[rev-vdW-DF2] intermetallic BaAl2Zn2 [I4/mmm]: average DOS within approximately ±0.2 eV of the Fermi level = 0.425 states/eV per atom
[HSEsol] erbium scandium indium oxide Er2ScInO [P4/mmm]: average DOS within approximately ±0.2 eV of the Fermi level = 0.571 states/eV per atom, spin polarisation near the Fermi level = -2.85 %, max. atomic spin moment m_s = 3.004 μB
[HSE12] intermetallic Pt2NiAl [P4/mmm]: average DOS within approximately ±0.2 eV of the Fermi level = 0.572 states/eV per atom, ⟨v_F⟩ = 4.209 10⁵ m/s
[TPSS] intermetallic TaRuFe4 [F-43m]: average DOS within approximately ±0.2 eV of the Fermi level = 1.196 states/eV per atom, spin polarisation near the Fermi level = -21.37 %, max. atomic spin moment m_s = 1.950 μB